r2SCAN meta-GGA gives the (011) facet of Ba1 Cu1 La1 Te3 (Cmcm) a surface energy of 0.37 J/m².

r2SCAN meta-GGA predicts that Pd1 Rh2 Se4 (C2/m) has a shear modulus of 30 GPa and a Young's modulus of 80 GPa.

r2SCAN meta-GGA gives As27 Ga26 Pd1 (F-43m) a density of 5.33 g/cm³, an energy above competing phases of 32 meV/atom, a cohesive energy of 3.30 eV/atom and a states at Fermi level of 0.13 per eV per atom.

band alignment (HSE06, as a correction to r2SCAN) predicts that the (11-1) facet of Ba2 La1 O6 Ta1 (C2/m) (remark: edges about 1.0 eV deeper on a face of like energy) has a barrier for electrons from GaN by HSE06 of 3.01 eV, a barrier for holes from GaN by HSE06 of -1.09 eV and a limiting barrier from GaN by HSE06 at the most stable face of -1.09 eV.

HSE06 hybrid DFT predicts that Hf1 Mo1 N2 (P63/mmc) has a calculated band gap of 0.00 eV.

r2SCAN+U predicts that Mo1 O32 Sr16 V7 (P-1) has a density of 5.25 g/cm³ and an energy above competing phases of 2 meV/atom.

TASK gives CuBS2 (I-42d) a calculated excess of the least direct gap over the band gap in TASK of 0.00 eV.

r2SCAN meta-GGA predicts that the (110) facet of Hg1 Lu3 N1 (Pm-3m) has a surface energy of 1.49 J/m².

r2SCAN+rVV10 predicts that the (110) facet of Al1 Mg4 (Immm) has a surface energy of 0.70 J/m².

r2SCAN+rVV10 predicts that the (110) facet of Pb3 Sn1 Te4 (P4/mmm) has a surface energy of 0.31 J/m².

r2SCAN+rVV10 predicts that the (111) surface of Nb2Ir (P42/mnm) has a surface energy of 3.17 J/m².

r2SCAN meta-GGA gives the (310) surface of Hf4NiGa (P4/mcc) a surface energy of 2.04 J/m².

r2SCAN+rVV10 gives the (011) facet of Cd1 Cl8 Ga2 (Pc) a surface energy of 0.16 J/m².

r2SCAN+rVV10 predicts that anti-Th3P4-type La4Bi3 has a largest atomic moment of 0.28 μB, a magnetisation of 0.13 T, a size of the spin polarisation at Fermi level of 13 % and a lead of parallel spins over the best other order of 11 meV per magnetic atom.

r2SCAN+rVV10 gives Cd2 Cu1 In1 Se4 (Cm) an elongation of the equilibrium shape of 1.38, a flatness of the equilibrium shape of 1.021, a share of the equilibrium shape on its main form of face of 19 %, a mean surface energy of the equilibrium shape of 0.50 J/m², a formation energy of a 5 nm particle of -0.498 eV per atom and a sphericity of the equilibrium shape of 0.94.

HSE06, as a correction to r2SCAN+rVV10 predicts that the (10-14) surface of layered LiCrO2 (R-3m) has an ionisation energy by HSE06 of 5.64 eV and an electron affinity by HSE06 of 0.65 eV.